Computed values

Within r2SCAN, amorphous Ta50C25N25 with one Ta atom replaced by Mo (averaged over sites) (remark: a learned potential made the glass) is found to have a Bader partial charge of molybdenum of 0.92 e, a volume enclosed by the zero-flux surfaces around Mo of 14.3 Å³, a μ(Mo) of 0.0 Bohr magnetons and a NN distance around Mo of 2.08 angstrom.
Within transition-state theory on optB88-vdW//r2SCAN+rVV10, the reaction SnCl4 → SnCl3* + Cl* on amorphous HfO2 with 6.7 OH/nm² (surface cell area 1.19 nm², p = 10 Pa) (remark: r2SCAN+rVV10 missed its lab check on sticking probabilities; one patch of a glass that a learned potential made) is found to have a log10(k/s⁻¹) from the adsorbed state at 250 °C of 4.0.
Within rev-vdW-DF2//r2SCAN+rVV10, the reaction [C5H7O2]* + Ru(tmm)(CO)3 → [C5H7O2]Ru(tmm)(CO)2* + CO (Ru(tmm)(CO)3 = tricarbonyl(trimethylenemethane)ruthenium) at a full inhibitor layer of acetylacetone (enol) (bound by Hacac + OH* → C5H7O2* + H2O; 3.0 per nm²), less one molecule per cell, on monoclinic ZrO2(-111), hydroxylated (4.5 bridging OH per nm²) (1.33 nm² surface unit cell) (remark: not checked against measurements; from a constrained structure, not a true saddle; the reference layer relaxed to a lower form) is found to have an E_TS relative to the separated reactants of 1.96 eV and an E_a from the adsorbed state of 2.45 eV.
Within r2SCAN, an O atom (bonded to 2 In and 1 Zn; 3.70 Å from the defect) at interstitial H (charge -1; as H on metal; nearest metals In at 1.9 Å, In at 2.0 Å, In at 2.7 Å, Zn at 2.9 Å and In at 3.2 Å) in a-InGaZnO (In:Ga:Zn = 3:1:1) (remark: not checked against measurements; a learned potential made the glass; usually not the lowest form at this charge; includes a lasting rearrangement of the glass; without the cell's charged background, about 0.2 eV higher per unit of positive charge; with the core hole its sign may differ) is found to have an initial-state contribution to the O 1s binding energy shift from the average over O atoms in the defect-free film of -0.29 eV and a ΔE_B(O 1s, initial state) with respect to the same site in the defect-free cell of -0.12 eV.